{"formula": "a-InGaZnO₄ obtained at a quenching rate of 270 K ps⁻¹", "case": "O atom (bonded to 2 Ga and 1 Zn; 3.09 Å from the defect) at an O vacancy holding one H (charge +1; as H on metal; the missing O was bonded to 2 In, 1 Ga and 1 Zn; nearest metals Ga at 1.8 Å, Zn at 2.2 Å, In at 2.6 Å, In at 2.8 Å and Ga at 3.3 Å)", "xc": "r²SCAN", "remark": "not checked against measurements; a learned potential made the glass; without the cell's charged background, about 0.2 eV higher per unit of positive charge; with the core hole its sign may differ", "O 1s binding energy shift in the initial-state approximation, relative to the O mean in the pristine film [eV]": 0.08, "O 1s binding energy shift in the initial-state approximation, relative to the same atom without the defect [eV]": -0.07}